Calculations on YbNi4P2 (space group P42/mnm) with DFT-r2SCAN yield a reflectance (450 nm) of 45 %, a reflectance (550 nm) of 51 %, a reflectance (633 nm) of 54 % and a reflectance (650 nm) of 55 %.
With DFT-r2SCAN, we obtain for Y5Mg4Ga (space group No. 123) a reflectance (450 nm) of 53 %, a reflectance (550 nm) of 52 %, a reflectance (633 nm) of 53 % and a reflectance (650 nm) of 54 %.
Calculations on La6As2PS3 (space group No. 12) with r2SCAN+rVV10 yield a reflectance (450 nm) of 28 %, a reflectance (550 nm) of 24 %, a reflectance (633 nm) of 15 % and a reflectance (650 nm) of 13 %.
With DFT-r2SCAN, we obtain for Cu2SnGeAs4 (space group No. 82) a reflectance (450 nm) of 33 %, a reflectance (550 nm) of 30 %, a reflectance (633 nm) of 30 % and a reflectance (650 nm) of 31 %.
Calculations on Sr3Ga3Si (space group No. 12) with DFT-r2SCAN yield a reflectance (450 nm) of 46 %, a reflectance (550 nm) of 48 %, a reflectance (633 nm) of 48 % and a reflectance (650 nm) of 50 %.
Calculations on LiMnTeO6 (space group No. 149) with DFT-r2SCAN yield a reflectance (450 nm) of 20 %, a reflectance (550 nm) of 14 %, a reflectance (633 nm) of 11 % and a reflectance (650 nm) of 11 %.
Calculations on BaRhIrAs2 (space group I-4m2) with DFT-r2SCAN yield a reflectance (450 nm) of 37 %, a reflectance (550 nm) of 38 %, a reflectance (633 nm) of 41 % and a reflectance (650 nm) of 41 %.
Calculations on Y2Cu3Ag (space group P4mm) with DFT-r2SCAN yield a reflectance (450 nm) of 48 %, a reflectance (550 nm) of 49 %, a reflectance (633 nm) of 48 % and a reflectance (650 nm) of 47 %.
Calculations on CaIrZn (space group No. 74) with DFT-r2SCAN yield a reflectance (450 nm) of 47 %, a reflectance (550 nm) of 56 %, a reflectance (633 nm) of 57 % and a reflectance (650 nm) of 56 %.
Calculations on Y4ZnN2S (space group P-6m2) with DFT-r2SCAN yield a reflectance (450 nm) of 26 %, a reflectance (550 nm) of 27 %, a reflectance (633 nm) of 33 % and a reflectance (650 nm) of 36 %.
With r2SCAN+rVV10, we obtain for CuZnTe2 (space group No. 122) a reflectance (450 nm) of 17 %, a reflectance (550 nm) of 8 %, a reflectance (633 nm) of 5 % and a reflectance (650 nm) of 10 %.
Calculations on BaCaPt8B2 (space group No. 191) with DFT-r2SCAN yield a reflectance (450 nm) of 50 %, a reflectance (550 nm) of 54 %, a reflectance (633 nm) of 57 % and a reflectance (650 nm) of 57 %.